Calculated properties

Sr2CoRuSi2 (P-4m2); r²SCAN+rVV10; exfoliation energy normalised by in-plane area: 47.1 meV/Å^2; energy cost per atom of exfoliating a layer: 130 meV atom⁻¹; density of states D(E_F) of the free-standing layer: 0.60 per eV per atom; work function of the layer: 2.82 eV; out-of-plane distance between a layer's outermost nuclei: 5.07 Å
ordered Cd0.5Zn0.5GeAs2(100) (I-4, tetragonal), top layer 2 As, then CdZnGe2, from the bulk band edges; HSE06 hybrid DFT; ionisation energy: 5.1 eV
orthorhombic perovskite YGaO3, point defect Zr_Y; r²SCAN with HSE06 band edges (remark: further charges may be stable); emission linewidth at 300 K for hole capture by the 0 charge state: 0.65 eV
CeRuB2(100) (Pnma, orthorhombic), top layer Ru, then 2 B; r2SCAN meta-GGA; E_surf: 2.3 J/m^2
ordered GeTe0.25Se0.75(010) (Pmn21, orthorhombic), top layer Ge, then GeTeSe; r²SCAN+rVV10; change in distance of the outermost Ge atoms from the slab midplane on relaxation: -0.48 Å
CuAlTeSe(110) (Cc, monoclinic), top layer Cu, then Te, from the bulk band edges; HSE06 hybrid DFT; EA: 3.3 eV
Si2N2O (Cmc21), Si vacancy; r2SCAN meta-GGA (remark: the host may rearrange around v_Si(-2); v_Si can rearrange into a lower defect); metastable (−/2−) thermodynamic transition level above the valence band edge: 1.78 eV
Ni5GaTe2 (I4/mmm); r²SCAN+rVV10; monolayer strain on release from the crystal: -1.2 %; basal spacing of the crystal: 9.72 Å; min. interlayer contact length: 3.96 Å
BaYZn3GaO7(11-20) (P63mc, hexagonal), top layer a half-occupied layer of Zn2O4, then BaYZnGaO3, from the bulk band edges; r2SCAN meta-GGA; EA: 3.3 eV
stannite Cu2CdGeSe4 (I-42m), Ge on Cu's site; r²SCAN with HSE06 band edges (remark: further charges may be stable); (3+/2+) thermodynamic transition level above the valence band edge: 0.02 eV; (3+/2+) thermodynamic transition level below the conduction band edge: 0.83 eV; (2+/+) thermodynamic transition level above the valence band edge: 0.21 eV; (2+/+) thermodynamic transition level below the conduction band edge: 0.64 eV; (+/0) thermodynamic transition level above the valence band edge: 0.84 eV; (+/0) thermodynamic transition level below the conduction band edge: 0.01 eV
PtxMo1−xS2 (x = 0.857) (P-3m1, trigonal), substitutionally disordered alloy; r²SCAN+rVV10; formation enthalpy: -0.4 eV per atom
Sr2V0.625Sn0.375O4 (I4/mmm), random alloy; r²SCAN+U; mean atomic volume: 14 Å3/atom
PtF4 (Fdd2, orthorhombic), point defect H_i, in the growth regime where the defect forms most readily; r²SCAN with HSE06 band edges; energy of defect formation with the Fermi level at the gap centre: 0.43 eV
wurtzite AlN, interstitial manganese diffusion, q=+2, unpaired electrons: 5; r2SCAN meta-GGA; E_mig within the (0 0 1) plane: 1.24 eV; upper bound on the 3D migration barrier: 1.64 eV
Ti5Si2C3 MAX phase(10-11), top layer Si, then Ti, Ti, C, C and Ti; r2SCAN meta-GGA; work function: 4.1 eV
kyanite (Al2SiO5), (010) facet, top layer Al2O4, then AlSi2O4, from the bulk band edges; r2SCAN meta-GGA; EA: 0.8 eV